Computed values

formula; case; functional; remark; result
*CH3C(C)C(C)CH2 → *CH2C(C)C(C)CH2 + *H on Ru(0001) predosed with oxygen to 3.9 atoms nm⁻²; slab cell with a surface area of 1.02 nm²; optB88-vdW//rev-vdW-DF2; "the same calculation in rev-vdW-DF2 missed its lab check on clean surfaces' barriers; the layer rearranges into a higher form than its reference, and a lower one may exist"; "forward barrier E_a,fwd, referenced to the adsorbed reactant 1.11 eV; reverse activation barrier from the separately adsorbed products 0.75 eV; transition-state energy relative to that on the clean surface, both referenced to the gas phase 1.01 eV"
O-transfer step from adsorbed MoOBr4 to the Mo(321) surface, MoOBr4* → MoBr4* + O*; -; rev-vdW-DF2; "this method missed its lab check; only an estimate, as no saddle converged; further bonds break past the saddle"; "forward barrier E_a,fwd, referenced to the adsorbed reactant 0.26 eV; E_a,app (from the gas-phase reactant) -6.33 eV"